Simulation summary

We ran optB88-vdW//r2SCAN+rVV10 on an inhibitor layer of (dimethylamino)trimethylsilane (bound by SiMe3(NMe2) → SiC5H14N* + ½ H2) on clean Ru(10-10) surface (0.92 nm² of surface per supercell) (remark: r2SCAN+rVV10 missed its lab check on layers' densities and losses; its electronic state is in doubt) and found that its coverage at saturation, defined by site exhaustion or by further molecules gaining over 1.3 eV less than the first is 2.2 molecules per nm².

When an inhibitor layer of aniline (bound by aniline → C6H6N* + ½ H2) on Mo(110) surface covered by half a monolayer of oxygen on triply coordinated sites in a (2×1) pattern (1.82 nm² of surface per supercell) is calculated with r2SCAN+rVV10 (remark: this method missed its lab check on layers' densities and losses), the coverage at saturation, defined by site exhaustion or by further molecules gaining over 0.7 eV less than the first is 3.9 molecules per nm².

When an inhibitor layer of CF3C2H4SH (bound by CF3C2H4SH → C3H4SF3* + ½ H2) on bare TiN(100) (1.78 nm² cell) is calculated with optB88-vdW//r2SCAN+rVV10 (remark: r2SCAN+rVV10 missed its lab check on layers' densities and losses; its electronic state is in doubt; the full layer is bonded otherwise than a lone molecule), the coverage at saturation, defined by site exhaustion or by further molecules gaining over 0.7 eV less than the first is 5.6 molecules per nm².

When an inhibitor layer of (dimethylamino)dimethyl(octyl)silane (bound by SiMe2(nOct)(NMe2) + H* → SiC10H23* + C2H7N) on a-HfO2 with a surface OH coverage of 6.7 per nm² (1.19 nm² of surface per supercell) is calculated with r2SCAN+rVV10 (remark: this method missed its lab check on layers' densities and losses; one patch of a glass that a learned potential made; sensitive to the site; this layer may not form), the coverage at saturation, defined by site exhaustion or by further molecules gaining over 1.0 eV less than the first is 2.5 molecules per nm².

We ran RPBE//r2SCAN+rVV10 on an inhibitor layer of 1,2-ethanedithiol (bound by ethanedithiol → C2H5S2* + ½ H2) on clean W(110) surface (1.48 nm² of surface per supercell) (remark: r2SCAN+rVV10 missed its lab check on layers' densities and losses; a denser layer of further products may form) and found that its coverage at saturation, defined by site exhaustion or by further molecules gaining over 2.0 eV less than the first is 2.7 molecules per nm².

We ran rev-vdW-DF2//r2SCAN+rVV10 on an inhibitor layer of isopropanol (bound by iPrOH → C3H7O* + ½ H2) on bare Cu(111) (1.48 nm² cell) (remark: r2SCAN+rVV10 missed its lab check on layers' densities and losses) and found that its coverage at saturation, defined by site exhaustion or by further molecules gaining over 0.5 eV less than the first is 3.4 molecules per nm².